## InPd₂ in C2/m, #12
BEEF-vdW results
average DOS within approximately ±0.2 eV of the Fermi level: 0.317 states/eV per atom

## Sn2CdBi2 in I4/mmm
HSE06 results
computed energy band gap: 0.00 eV

## Kr in P63/mmc
LDA results
median of the optical transition energies: 12.07 eV

## Sr3Bi2 in R-3
GGA-PBEsol results
minimum optical phonon frequency ω_min at the Γ point (imaginary modes negative): 48.40 1/cm

## Sr₄Sb₂S in I4/mmm, #139
vdW-DF2 results
minimum optical phonon frequency ω_min at the Γ point (imaginary modes negative): -26.83 1/cm

## TlCuRb₂F₆ in Fm-3m, #225
r²SCAN results
net magnetic moment μ: 0.05 Bohr magnetons per atom

## Cd₂Mg₅Ba in Immm, #71
vdW-DF-C09 results
average DOS within approximately ±0.2 eV of the Fermi level: 0.531 states/eV per atom

## TiTa5Ge3 in R3, -0.8% biaxial strain in the (0001) plane
HSE06 results
computed energy band gap: 0.00 eV

## Al₄NAs₃ in Pmm2, #25
GGA-PBEsol results
formation energy from the elements: -0.51 eV atom⁻¹

## Bi₈Te₃ in R-3m, #166
MACE-MPA-0 (machine-learned potential) results
formation energy from the elements: -0.13 eV atom⁻¹

## Ta2Pb in I4/mmm
PET-OMat-S (machine-learned potential) results
polycrystalline shear modulus in the Voigt-Reuss-Hill approximation: 65.72 GPa
VRH Young's modulus: 170.1 GPa
stiffness matrix element C11: 222.2 GPa
stiffness matrix element C12: 143.6 GPa
stiffness matrix element C13: 77.05 GPa
stiffness matrix element C33: 212.4 GPa

## CaO₂ in Pa-3, #205
r2SCAN+D4 results
hole eff. mass (directional harmonic avg.): 1.951 mₑ

## Ru6AlSi in P4/mmm
r2SCAN-L results
computed energy band gap: 0.00 eV

## PtNiCo₈ in P3m1, #156
PET-OMat-S (machine-learned potential) results
bulk elastic modulus: 176 GPa

## C₆H₄BCl₃N₂Te in C2/m, #12
rVV10 results
formation energy from the elements: -0.27 eV atom⁻¹

## PtS₂ in P6₃mc, #186
QSGW results
computed direct band gap: 1.981 eV

## Al₂MoTa₂W₃ in Pm, #6
GGA-PBEsol results
formation energy from the elements: -0.15 eV atom⁻¹

## C18H12Br4 in P-1, +2.4% biaxial strain in the (001) plane, other dimensions held
rVV10 results
computed direct band gap: 1.282 eV

## VBaCl₆ in R-3, #148, spins up-up-down
GGA-PBEsol results
largest on-site spin moment: 1.016 μ_B
E − E(FM start): 28.11 meV per V atom
average DOS within approximately ±0.4 eV of the Fermi level: 0.500 states/eV per atom
spin polarization around the Fermi energy: 31.78 %

## Fe₃Ni₄Co in I4/mmm, #139
GGA-PBEsol results
remark: doubtful
net magnetic moment μ: 1.49 Bohr magnetons per atom

## RbNaCuP in P21/m
mBJ results
computed direct band gap: 1.608 eV

## W₂AlInO₈ in P-3m1, #164
HSE06 results
formation energy from the elements: -2.17 eV atom⁻¹

## Co₄TiZrSc₂ in P4/mmm, #123
r2SCAN+rVV10 results
remark: doubtful
net magnetic moment μ: 0.28 Bohr magnetons per atom

## Hf3ZrO2Te2 in P3m1
MACE-MPA-0 (machine-learned potential) results
formation energy from the elements: -1.41 eV atom⁻¹